Calculated properties

crystal  case  method  remark  reaction energy at infinite separation of the adsorbed species [eV]
the reaction Al(Me-amd)(CH3)* → Al(CH3)* + Me-amd* on Al/Co-terminated CoAl(110)  Me-amd: N,N'-dimethylacetamidinate  rev-vdW-DF2  this method puts whole depositions too far uphill  -0.24